DFT results

Calculations on Pt(Cu) (site 2 of 2) in kesterite Cu2GeTe4Zn (1 in 8) with DFT-HSE06 yield a calculated gap between filled and empty levels of 0.000 eV. Calculations on In(Ga)⁰ (site 6 of 6) in ordered In0.25Ga0.75Sb [R3m] (48-atom cell) with DFT-r2SCAN yield a calculated gap between filled and empty levels of 0.026 eV. With DFT-r2SCAN, we obtain for a vanadium atom occupying a Zn lattice site in ordered Hg0.75Zn0.25Te [R3m] (1 in 4) a calculated gap between filled and empty levels of 0.000 eV. With DFT-HSE06, we obtain for As(In)⁰ (site 4 of 7) in As4In7PSb2 [P1] (28-atom cell) a calculated gap between filled and empty levels of 0.146 eV. With HSE12, we obtain for MgO3V [Cmcm] a calculated gap between filled and empty levels of 4.910 eV and a largest spin moment on one atom of 1.031 μB. With HSE06+D3(BJ), we obtain for Se(i)⁰ in SSe7Sn2Ti2 [P3m1] (36-atom cell) (remark: doubtful: the cells may differ in a second way, such as a distortion that only some of them made, so their differences needn't come from the stated change) a calculated gap between filled and empty levels of 0.000 eV. Calculations on Bi(S) in corundum-type indium(III) sulfide (1 in 18) with HSEsol yield a calculated gap between filled and empty levels of 0.000 eV, a net spin moment of the cell of 1 μB and a largest spin moment on one atom of 0.283 μB. With MS-PBEl, we obtain for V(As)⁰ (next to 3 Ga and 1 In) in As3Ga3In2Sb2 [Cm] (30-atom cell) a calculated gap between filled and empty levels of 0.000 eV. Calculations on O substituting for F in RbScHgF6 [P312] (16.7% O) with DFT-PBEsol yield a calculated gap between filled and empty levels of 0.391 eV. With LC-ωPBE, we obtain for Ge substituting for As in KNa2AsI6 [R3] (1 in 4) a calculated gap between filled and empty levels of 4.940 eV, a net spin moment of the cell of 1 μB and a largest spin moment on one atom of 0.171 μB. With DFT-HSE06, we obtain for Sn(Bi) in BiIn2P [I-42d] (1 in 8) a calculated gap between filled and empty levels of 0.000 eV. Calculations on AlCo7Si8 [P1] (middle pair) with r²SCAN+rVV10 yield a calculated gap between filled and empty levels of 0.000 eV. With HSEsol, we obtain for a neutral Ti-on-Mg antisite in Mg2TiIn3S8 [R-3m] (28-atom cell) a calculated gap between filled and empty levels of 0.404 eV, a net spin moment of the cell of 4 μB and a largest spin moment on one atom of 1.408 μB. With DFT-PBEsol, we obtain for Al(Ga) (site 2 of 5) in ordered GaAs0.8Sb0.2 [Cm] (1 in 15) a calculated gap between filled and empty levels of 0.000 eV. Calculations on a neutral H interstitial in Na4FeO3 [Cc] (48-atom cell) with GW (G0W0 from r²SCAN) yield a calculated gap between filled and empty levels of 1.220 eV. Calculations on BaCa3Pd [I4mm] with DFT-PBEsol yield a calculated gap between filled and empty levels of 0.000 eV. With HISS, we obtain for Li(Ge) (site 1 of 2) in alpha-germanium nitride (1 in 12) a calculated gap between filled and empty levels of 2.149 eV, a net spin moment of the cell of 3 μB and a largest spin moment on one atom of 0.710 μB. Calculations on Si substituting for B (site 2 of 2) in InGa2B2As5 [R3m] (1 in 8) with DFT (LDA) yield a calculated gap between filled and empty levels of 0.000 eV. Calculations on P(O) (next to 3 Ga and 1 Ni) in inverse spinel nickel gallate [Imma] (1 in 16) with WC (remark: not the ground state) yield a calculated gap between filled and empty levels of 0.000 eV. Calculations on Hg substituting for In (site 1 of 2) in In3GaAl2Sb6 [P2] (1 in 6) with DFT (LDA) yield a calculated gap between filled and empty levels of 0.000 eV. With DFT-r2SCAN, we obtain for V(Ca)⁰ (5-fold site) in Ca4Sn2Zn [R-3m] (28-atom cell) a calculated gap between filled and empty levels of 0.000 eV. Calculations on Br(O) (site 1 of 2) in nickel metaborate [C2/c] (12.5% Br) with optB88-vdW (remark: not the ground state) yield a calculated gap between filled and empty levels of 0.394 eV. Calculations on Cu substituting for Hg (site 3 of 5) in CdHg5Te6 [P1] (1 in 10) with DFT-HSE06 yield a calculated gap between filled and empty levels of 0.000 eV. Calculations on BaCu3O4 [Cmmm] with WC yield a calculated gap between filled and empty levels of 0.000 eV. Calculations on H(i)⁰ in F4H4O2RbV [C2/c] (24-atom cell) with DFT-HSE06 yield a calculated gap between filled and empty levels of 0.222 eV, a net spin moment of the cell of 5 μB and a largest spin moment on one atom of 2.341 μB. With HLE17, we obtain for Cr(B) in wurtzite boron phosphide (1 in 36) a calculated gap between filled and empty levels of 0.000 eV. With DFT (LDA), we obtain for CdHg3S2Te2 [R3m] a calculated gap between filled and empty levels of 0.000 eV. Calculations on AlBaFSi [P4/nmm] with r²SCAN+rVV10 yield a calculated gap between filled and empty levels of 0.000 eV. With DFT-HSE06, we obtain for V(B)⁰ in B3LiN6Sr4 [Im-3m] (28-atom cell) a calculated gap between filled and empty levels of 1.436 eV, a net spin moment of the cell of 1 μB and a largest spin moment on one atom of 0.233 μB. With BLYP, we obtain for Si(V) in B-vanadium(V) oxide (1 in 8) a calculated gap between filled and empty levels of 0.545 eV. With DFT-HSE06, we obtain for Bi substituting for Te (next to 4 Cd) in Cd4HgZnTe6 [R3] (1 in 12) a calculated gap between filled and empty levels of 0.000 eV. With DFT-HSE06, we obtain for S substituting for P (site 3 of 4) in In7P4As2Sb [Cm] (1 in 12) a calculated gap between filled and empty levels of 0.000 eV.